Calculated properties

Compound & Symmetry & Case & Method & Substitution energy [eV] \\
\hline
HfGeSiN4 & Cm & substitutional Sn impurity at the Hf site (Sn_Hf) (6-fold site), 1 of 4 replaced & DFT-PBEsol & 3.80 \\